isolated Mo adatom on Cu(100) under 3% biaxial tensile strain; DFT-PBEsol (remark: not checked against measurements); hopping barrier along the easiest diffusion direction 0.639 eV; barrier for replacement of a surface-layer atom by the adatom (exchange process) 0.382 eV
bare Co(0001) slab, reaction Ru(tmm)(CO)3 → Ru(tmm)(CO)2* + CO* (Ru(tmm)(CO)3 = tricarbonyl(trimethylenemethane)ruthenium) at a full inhibitor layer of acetylacetone (enol) (bound by Hacac → C5H7O2* + ½ H2; 2.7 per nm²), in-plane cell area 1.47 nm², pressure of the gas 10 Pa; transition-state theory on r2SCAN+rVV10 (remark: not checked against measurements; from a constrained structure, not a true saddle; the inhibitors move aside, over an unknown barrier; the product can fall back, so it assumes a further step that takes 1 s; with estimated vibrations); log10(r_net / s⁻¹) per site at 150 °C, competing reactions neglected -15.6; log10(r_net / s⁻¹) per site at 250 °C, competing reactions neglected -13.1; log10(r_net / s⁻¹) per site at 350 °C, competing reactions neglected -13.2
Si(OEt)4 adsorbed on 4H-SiC(0001), with one OH on each top Si atom, not dissociated, surface concentration 0.56E14 cm-2; r2SCAN+rVV10 (remark: an idealized termination); total Bader charge summed over the adsorbate atoms, net of nuclear charge 0.04 e; shift in the local vacuum level above the surface upon adsorption -0.56 eV
HfO2 (polar orthorhombic Pca2₁) doped with Sr on 3.12% of the cation sublattice and charge-balanced by vacancies on 1.56% of O sites, (111) film, ε_xx = ε_yy = +2%, single SQS cell (Hf31SrO63); r2SCAN+rVV10 (remark: not checked against measurements); mean static dielectric constant at fixed strain 23.3; film k value (static, out-of-plane, fixed strain) 21.8; one third of the trace of the optical dielectric tensor 4.67; static dielectric tensor component ε_11 at fixed strain, with 1 along the long axis a 20.3; b-axis static k value at fixed strain 24.7; static relative permittivity ε_r along the polar c-axis at constant strain 24.9
RhSi (Pnma, #62); optB88-vdW//rev-vdW-DF2 in VASP; formation energy from the elements -0.72 eV atom⁻¹; vs experiment: RhSi (P213): formation enthalpy -0.63312 eV/atom
Si(100) 2×1 with both atoms of every dimer bearing one H, etch step (*Si)2(*SiH)SiF + HF(g) + HF(g) → (*Si)2SiF2 + *SiH2 + HF(g) (HF breaking the Si-Si dimer bond, with a second HF as the proton's relay), in-plane supercell area: 1.18 nm2; ωB97M-V//r2SCAN+rVV10 (remark: not checked against measurements); co-adsorption energy of both molecules before reaction (negative if bound) -0.67 eV; ΔE (separated reactants → separated products, best site) -1.64 eV
perovskite phase of BaSnO3, (001) film, -3% epitaxial strain, I4/mcm phase, pseudocubic a ≤ b, monodomain, at constant strain and T = 0 K; r2SCAN+rVV10 with PBEsol's Born charges and ε∞ (remark: not checked against measurements); mean static relative permittivity 16.8; out-of-plane ε(0) 21.7; static dielectric constant ε_0 in the a direction 14.3; ε_b(0) 14.3; c-axis static dielectric constant 21.7
IrF5 adsorbed on Al/Ir-terminated IrAl(110); r2SCAN+rVV10//rev-vdW-DF2 (remark: the same calculation in rev-vdW-DF2 missed its lab check; some starts fell apart, so it may be short-lived); energy of adsorption (negative = exothermic) -6.24 eV; formation energy w.r.t. Ir(s) + HF(g) + H2(g) 0.09 eV